First-principles data

Q: What does r²SCAN give for PtCo<sub>3</sub> (space group Pmmn, #59)?
A: The mean Bader effective charge Q<sub>B</sub> of Co is 0.30 e and the mean Bader effective charge Q<sub>B</sub> of Pt is -0.90 e.

Q: What does r²SCAN give for ZnRh<sub>3</sub>Hf<sub>4</sub> (space group I4/mmm, #139)?
A: The elastic shear modulus is 44.5 GPa, the Young modulus is 121 GPa, the Poisson's ratio σ is 0.36, the mass per unit volume is 12.8 g/cc, the bulk modulus is 148 GPa and the A^U is 0.16.